{"compound": "GeNb9O9Cl20F", "space_group": "Cm", "method": "r²SCAN+D4", "bulk modulus [GPa]": 27}